DFT results

We ran r2SCAN ΔSCF with a full core hole on the NC–Si–O–Si–F surface dimer under +1.5% strain and found that its N 1s XPS peak shift is -1.08 eV and its Si 2p binding energy shift of the right atom is 1.64 eV.
When the +2%-strained HO–Si(NH)–S–Si–SH dimer surface is calculated with Quantum ESPRESSO (PBE, equivalent core), the N 1s XPS peak shift is -1.48 eV and the Si 2p binding energy shift of the right atom is 0.93 eV.
When H3C–Si(NH)–O–Si(O)–H dimers at +1.5% strain is calculated with VASP (PBE, half hole), the N 1s XPS peak shift is -1.78 eV and the Si 2p binding energy shift of the right atom is 1.58 eV.
We ran VASP (PBE, initial state) on the NC-Si-O-Si-CH3 surface dimer (ε = +0.5%) and found that its N 1s XPS peak shift is -0.35 eV and its left-atom Si 2p core level shift is 0.79 eV.
When the Si(NH)–O–Si(O) dimer capped with H on the left and OCH3 on the right is calculated with VASP (PBE, initial state), the N 1s XPS peak shift is -0.79 eV and the Si 2p binding energy shift of the right atom is 0.90 eV.
We ran VASP (PBE, half hole) on the H-Si(NH)-O-Si-Cl dimer structure and found that its N 1s XPS peak shift is -1.39 eV and its left-atom Si 2p core level shift is 1.15 eV.
When the dimerized Si surface functionalized as NC–Si–Si–OH is calculated with VASP (PBE, half hole), the N 1s XPS peak shift is -0.73 eV, the left-atom Si 2p core level shift is 0.65 eV and the Si 2p binding energy shift of the right atom is 0.87 eV.
When the H2N-Si-NH-Si-Cl dimer configuration is calculated with Quantum ESPRESSO (PBE, equivalent core), the N 1s XPS peak shift is -0.13 eV, the left-atom Si 2p core level shift is 1.06 eV and the Si 2p binding energy shift of the right atom is 1.28 eV.
When the H–Si–CH2–Si(NH)–OCH3 surface dimer (ε = −1%) is calculated with VASP (PBE, initial state), the N 1s XPS peak shift is -0.42 eV and the Si 2p binding energy shift of the right atom is 0.50 eV.
When the HO-Si(NH)-CH2-Si-OCH3 dimer configuration at an applied strain of +1.5% is calculated with Quantum ESPRESSO (PBE, equivalent core), the N 1s XPS peak shift is -1.32 eV and the Si 2p binding energy shift of the right atom is 1.14 eV.
When the H3C–Si–NH–Si–H dimer under +1.5% strain is calculated with VASP (PBE, half hole), the N 1s XPS peak shift is -0.95 eV and the Si 2p binding energy shift of the right atom is 0.82 eV.
We ran r2SCAN ΔSCF with a full core hole on the HO-Si-CH2-Si-NH2 dimer configuration (strain ε = +1%) and found that its N 1s XPS peak shift is 0.53 eV and its Si 2p binding energy shift of the right atom is 0.99 eV.
We ran r2SCAN ΔSCF with a full core hole on NC–Si–NH–Si(O)–F dimers at −1% strain and found that its N 1s XPS peak shift is -1.01 eV and its left-atom Si 2p core level shift is 1.31 eV.
When the Si(NH)(O)–O–Si dimer capped with HO on the left and Br on the right (+2% strain) is calculated with Quantum ESPRESSO (PBE, equivalent core), the N 1s XPS peak shift is -0.25 eV and the Si 2p binding energy shift of the right atom is 1.56 eV.
When the dimerized H3C–Si(NH)–O–Si–H surface is calculated with VASP (PBE, half hole), the N 1s XPS peak shift is -1.24 eV, the left-atom Si 2p core level shift is 1.39 eV and the Si 2p binding energy shift of the right atom is 1.24 eV.
When H3C–Si–NH–Si(O)–Br dimers at +0.5% strain is calculated with Quantum ESPRESSO (PBE, equivalent core), the N 1s XPS peak shift is -0.53 eV and the Si 2p binding energy shift of the right atom is 1.86 eV.
When H2N–Si(CH2)–Si–Cl dimers at +1.5% strain is calculated with Quantum ESPRESSO (PBE, equivalent core), the N 1s XPS peak shift is -0.18 eV.
When the Cl–Si–Si–NH2 surface dimer under −1% strain is calculated with VASP (PBE, half hole), the N 1s XPS peak shift is -0.28 eV.
When the +0.5%-strained H–Si(NH)–CH2–Si–OH dimer configuration is calculated with r2SCAN ΔSCF with a full core hole, the N 1s XPS peak shift is -1.07 eV and the Si 2p binding energy shift of the right atom is 1.20 eV.
When a −1% strained surface of H3C–Si–O–Si(NH)–SH dimers is calculated with VASP (PBE, initial state), the N 1s XPS peak shift is -0.09 eV and the Si 2p binding energy shift of the right atom is 0.87 eV.
When the +1.5%-strained H3C–Si(NH)–O–Si–CN dimer surface is calculated with VASP (PBE, half hole), the N 1s XPS peak shift is -0.88 eV and the left-atom Si 2p core level shift is 1.08 eV.
We ran VASP (PBE, initial state) on the NC-Si-CH2-Si-F dimer configuration and found that its N 1s XPS peak shift is -0.93 eV and its Si 2p binding energy shift of the right atom is 0.43 eV.
When the F–Si–O–Si(NH)(O)–OCH3 dimer structure is calculated with r2SCAN ΔSCF with a full core hole, the N 1s XPS peak shift is -0.67 eV and the Si 2p binding energy shift of the right atom is 2.98 eV.
When the +1.5%-strained HO–Si(NH)–O–Si–OCH3 dimer surface is calculated with VASP (PBE, initial state), the N 1s XPS peak shift is -0.51 eV and the Si 2p binding energy shift of the right atom is 0.88 eV.